SevenNet-0 (machine-learned potential) predicts that CoHfNiY in Pmc2$_1$ has a ΔH$_f$ of -0.33 eV/atom.

WC predicts that P$_4$Si$_3$ in I$\bar{4}$3d (remark: doubtful: it includes the strain energy of another functional's geometry) has a ΔH$_f$ of 0.03 eV/atom.

PBE predicts that GeMg$_4$O$_8$Si in P3m1 (remark: doubtful: it includes the strain energy of another functional's geometry) has a ΔH$_f$ of -2.47 eV/atom.

PBE predicts that Al$_2$Ga$_3$N$_2$Sb$_3$ in Imm2 (remark: doubtful: it includes the strain energy of another functional's geometry) has a ΔH$_f$ of -0.06 eV/atom.

revTPSS predicts that NbSSe in P$\bar{3}$m1 (remark: doubtful: it includes the strain energy of another functional's geometry) has a ΔH$_f$ of -0.94 eV/atom.

r2SCAN predicts that NaSi$_5$ in P$\bar{4}$2$_1$m has a ΔH$_f$ of 0.16 eV/atom.

PBE predicts that HfO$_7$Sr$_3$Ti in I4mm (remark: doubtful: it includes the strain energy of another functional's geometry) has a ΔH$_f$ of -3.18 eV/atom.

PBEsol predicts that a sheet of Mo2SeS3 has a ΔH$_f$ of -0.92 eV/atom.